With r2SCAN on r2SCAN+rVV10 geometries, we obtain for reacted SF4 (split into F2S (on Co) and 2 × F (on Co)) on bare Co(0001) (coverage 1.19 per nm²) (remark: other products may be lower) an adsorbate-modified work function of 5.60 eV.